Simulation summary

Cu diffusion along the Σ5 (310)[001] symmetric tilt grain boundary in fcc Rh | DFT-r2SCAN (remark: this method missed its lab check) | excess energy of Cu on a substitutional site over the most favorable Cu configuration there: 0.00 eV | energy of the Cu_Rh–v_Rh pair above the most favourable Cu configuration there: 1.30 eV | energy of the Cu interstitial/interstitialcy relative to the lowest-energy Cu configuration there: 0.44 eV